Calculated properties

Formula & System & Functional & Remark & Energy relative to the bulk monoclinic (P21/c) phase and free H2O at 0 K [meV per cation] \\
\hline
a free-standing (101) film of 8 cation layers cut from monoclinic (P21/c) HfO2 & with 3 H2O taken up on each face per 41 Å² cell & one-shot HSE06 on r2SCAN+rVV10 orbitals and geometries & not checked against measurements & 13.8 \\